Simulation summary

r²SCAN gives La₃ZnO [#74] a volume of 25.2 Å³/atom. HSE06 gives HfAl₈C₇ [#166] a volume of 11.6 Å³/atom.